First-principles data

We ran rev-vdW-DF2 on the reaction Mo(CH2CHCH2)Cp(CO)2* → MoCp(CO)2* + CH2CHCH2* on Mo(321) precovered with 1.8 CH2CHCH2 per nm² (surface cell area 1.67 nm²) (remark: the barrier may be far too high, as the path may not begin at the reactant's lowest pose; the layer rearranges into a higher form than its reference, and a lower one may exist; the search may have missed a lower arrangement of the layer; the saddle is mainly another motion than the bond's breaking) and found that its Mo-C distance in the transition state (breaking bond) is 2.49 Å, its magnitude of the transition state's imaginary frequency (rigid slab) is 95 cm-1, its net Bader charge on the adsorbate in the transition state is -2.58 e and its zero-point correction to the forward barrier is 0.12 eV. We ran rev-vdW-DF2 on the elementary step Mo(C6H6)2* → Mo(C6H6)* + C6H6* over Mo/Si-terminated MoSi2(110) (tetragonal phase) (remark: DFT didn't follow the whole path) and found that its Mo-C distance in the transition state (breaking bond) is 2.33 Å, its magnitude of the transition state's imaginary frequency (rigid slab) is 307 cm-1, its net Bader charge on the adsorbate in the transition state is 0.13 e and its zero-point correction to the forward barrier is -0.12 eV.